First-principles data

1. amorphous Ga2O3, O atom (bonded to 3 Ga; 3.35 Å from the defect) at interstitial H (charge -1; as a hydroxyl; nearest metals Ga at 2.4 Å, Ga at 2.7 Å, Ga at 2.8 Å, Ga at 2.9 Å and Ga at 3.1 Å): LAK on r²SCAN geometries (remark: such values missed their lab check; a learned potential made the glass; metals trap two of the electrons, and in HSE06 such forms are almost never as stable as charge +1) ¹⁷O quadrupolar coupling constant C_Q 5.64 MHz
2. argutite (germanium(IV) oxide), N atom occupying an O lattice site, defects of charge -1 at 1×10²⁰ cm⁻³, no scattering by free electrons or holes, mean over crystal directions: HSE06 (partly with r²SCAN force constants) + T-matrix and Boltzmann transport (remark: the same calculation in r2SCAN missed its lab check on dopants that give free carriers; the defect's scattering is probably a little low) κ_lat at 300 K with the defect modeled as a pure force-constant perturbation 50.2 W/m·K
3. gaseous SiI2, 10 Pa in N2 diluent (100 Pa): unimolecular rate theory on ωB97M(2)//PBE0-D3(BJ) (remark: the same calculation in ωB97M-V missed its lab check on main-group rates) log10(k_max / s⁻¹) for total one-step unimolecular decomposition at 100 °C, with k_max an upper bound -28.0, log10(k_max / s⁻¹) for total one-step unimolecular decomposition at 200 °C, with k_max an upper bound -20.1, log10(k_max / s⁻¹) for total one-step unimolecular decomposition at 300 °C, with k_max an upper bound -15.0, log10(k_max / s⁻¹) for total one-step unimolecular decomposition at 400 °C, with k_max an upper bound -11.5
4. a-InGaZnO4 (cooling rate 3 K/ps), O atom (bonded to 1 In, 1 Ga and 2 Zn at 1.88 to 2.27 Å), sample 7, generated by quenching, no defect introduced: LAK on r²SCAN geometries (remark: such values missed their lab check; a learned potential made the glass) ¹⁷O quadrupolar coupling constant C_Q -2.76 MHz
5. amorphous HfO2 on amorphous In3GaZn2O8, Ga atom (bonded to 6 O at 1.95 to 2.05 Å; 4.0 Å into the amorphous In3GaZn2O8 from the interface) in a stack: HSE06 ΔSCF (remark: atoms' shifts narrowly missed their lab check; one small model of the interface) ΔEB(Ga 2p) referenced to the average line position inside the a-In3GaZn2O8 layer 0.07 eV
6. acac/Ir(211), 1.82 nm² cell, acac: acetylacetonate: r²SCAN+rVV10//rev-vdW-DF2 (remark: not checked against measurements; lies above a mixture of thinner and denser layers in rev-vdW-DF2) average formation energy ΔE_form per adsorbed species at 3.3 adsorbates/nm², with gaseous CH4, H2O and H2 as references 4.59 eV
7. α-cristobalite SiO2(101) with 4.9 single silanols per nm², N atom (in Cl3H2MoN; bonded to 2 H and Mo) of the adsorbed product of the step O-MoCl4* + NH3 → O-MoCl3(NH2)* + HCl (earlier: MoCl5 binds at O-H and loses Cl as HCl), coverage 0.61 per nm²: PBEsol ΔSCF on r²SCAN+rVV10 geometries (remark: not checked against measurements; the product may have lower forms) N 1s binding energy shift relative to N bonded to 3 H in gas-phase NH3 -1.08 eV
8. splitting of the Si–O linkage of Si(NHSiH3)(OSiH3)(OH)-OSiH3 (a molecular model of silicon oxynitride) by HF acting with the H3O⁺ cation in aqueous media, 3 more waters included explicitly, 1 mol dm⁻³ etchant with its components already associated, proceeds associatively: PBE0-D3(BJ)/SMD//B3LYP-D4 (remark: this method missed its lab check) free energy of the pre-reaction complex with respect to the isolated reactants at 25 °C 13.7 kJ mol⁻¹, G(TS1) − G(separated reactants) for Si–F bond formation with H transfer at 25 °C 36.8 kJ mol⁻¹, ΔG(separated reactants → intermediate adduct) at 25 °C -2.0 kJ mol⁻¹, free-energy change from the separated reactants to the second transition state (Si–O bond scission accompanied by hydrogen transfer) at 25 °C 41.4 kJ mol⁻¹, relative free energy of the product complex (PC) at 25 °C, with the sum of the isolated reactants set to zero 12.6 kJ mol⁻¹
9. Ru(0001) surface with a 1/4 ML p(2×2) oxygen adlayer in hcp hollow sites, C atom (bonded to H, N and 2 C; one of 2 alike) of intact adsorbed SiH3(NiPr2), surface coverage 0.99 nm⁻²: r²SCAN on r²SCAN+rVV10 geometries (remark: at best metastable, as a reacted form is lower; the hole is probably overscreened in this small cell) net Bader charge of the core-ionized carbon atom, core-hole charge included -0.71 e, change in adsorbate Bader electron population from the ground state to the core-hole state (overestimates electron transfer) 0.34
10. a shorted capacitor of tetragonal (P4mm) KNbO3 (001) between Rh(001) electrodes, 17 cation planes thick, ending in KO, fcc Rh strained to fit the film, abrupt single-domain model: LDA on r²SCAN+rVV10 geometries (remark: the same calculation in HSE06 missed its lab check; a band edge is near the Fermi level in r2SCAN+rVV10, so carriers may spill into the film) Schottky barrier for electrons ΦBn (P away from the contact) 0.58 eV, electron injection barrier at the electrode to which the polarization points 0.00 eV, hole SBH at the interface on the tail side of the polarization vector 0.94 eV, EF − EV at the interface that the polarisation points towards 1.52 eV
11. elementary step CH3CH2CH2CH* + * → CH3CH2CH2C* + H* on Rh(111): harmonic transition-state theory on RPBE//rev-vdW-DF2 log10 k_fwd (s⁻¹) at 200 °C 13.0, log10 k_fwd (s⁻¹) at 300 °C 13.1, log10 k_fwd (s⁻¹) at 400 °C 13.1, log10 of the reverse rate coefficient in s⁻¹ per surface site at 300 °C, for unit coverages of the reacting species 6.7
12. formation of CCC* and adsorbed atomic carbon from CCCC* on silicon-terminated IrSi(011) in the b < a < c cell setting: r²SCAN+rVV10//rev-vdW-DF2 (remark: not checked against measurements) reaction energy with each species adsorbed separately 0.91 eV
13. gaseous Rh(EtCp)(C2H4), name: (ethylcyclopentadienyl)(ethylene)rhodium: ωB97M-V//ωB97X-D3(BJ) ground-state multiplicity 1
14. hydrogenated amorphous silicon carbonitride (SiCN:H) with 39% H (modelled as Si36N22C28H54), reaction Si-N + NH3 → Si-NH2 + H-N of one molecule with one Si-N bond, at one 1.77 Å bond picked for a low transition state, with the attacked Si bonded to 3 N and 1 C, and the leaving N to 3 Si at angles of 118° and 122° to the bond, with the molecule beside it, before it reacts: r²SCAN+rVV10 (remark: the glass is a bond-switching model) distance between the attacked Si and the leaving N 1.77 Å, distance of the molecule's nitrogen atom from the attacked silicon atom 5.04 Å, distance between the attacking molecule's nitrogen and the transferring hydrogen 1.02 Å, distance between the leaving-group nitrogen and the transferring hydrogen 5.37 Å
15. SiO2/Si(001) (model 3), regular Si-Si bond with added F (charge +1; 0.6 Å into the Si from the interface; nearest its centre are Si at 0.6 Å, O at 1.3 Å and O at 1.9 Å) in a stack: PBEsol on HSE06 geometries (remark: atoms' shifts narrowly missed their lab check; one small model of the interface; the passivant doesn't stay bonded at the defect; the named bond stays whole, and another breaks) defect-induced initial-state Si 2p CLS of a single atom at 0.6 Å from the centre of the defect 0.51 eV, defect-induced initial-state O 1s CLS of a single atom at 1.3 Å from the centre of the defect 0.41 eV, defect-induced initial-state O 1s CLS of a single atom at 1.9 Å from the centre of the defect 0.40 eV, defect-induced initial-state Si 2p CLS of a single atom at 2.1 Å from the centre of the defect 0.41 eV, defect-induced initial-state Si 2p CLS of a single atom at 2.8 Å from the centre of the defect 0.40 eV, defect-induced initial-state Si 2p CLS of a single atom at 2.9 Å from the centre of the defect 0.33 eV
16. 6.25 cat.% Si-doped tetragonal ZrO2 (P42/nmc) with 1.56% uncompensated O vacancies per O site, zero stress, one Zr30Si2O63 special quasirandom structure (SQS): r²SCAN+rVV10 (remark: this method missed its lab check) ΔE relative to the polar Pca2_1 phase -37.6 meV per formula unit